Calculated properties

1. tetragonal rutile tin dioxide, Co atom occupying a Sn lattice site, charge 0, spin 1/2, about D2h symmetry, nucleus: Sn with 6 O at 2.06 to 2.07 Å, 5.85 Å from the atom with the most spin, mean of 4 alike: r²SCAN on HSE06 geometries (remark: the isotropic part lacks core polarization) isotropic ¹¹⁹Sn hyperfine coupling a -0.95 MHz, axial ¹¹⁹Sn hyperfine coupling b (A∥ = a + 2b) -0.11 MHz